We ran r2SCAN on InGa5AlSb7 in Cm and found that its theoretical widest gap near the Fermi level is 0.440 eV and its theoretical gap between filled and empty levels is 0.440 eV.